Simulation summary

* monoclinic HfO2 (space group P21/c), In on Hf's site next to S on O's site, charge +1, on the O site with 3 Hf at 2.04 to 2.14 Å, atom: S with 1 O at 1.71 Å, 1 In at 2.42 Å and 4 Hf at 2.51 to 3.32 Å, part of the defect: PBEsol ΔSCF on r2SCAN geometries (remark: such values missed their lab check, which had only other elements) S 2p binding energy minus that of sulfur substituting for oxygen in charge state 0 2.73 eV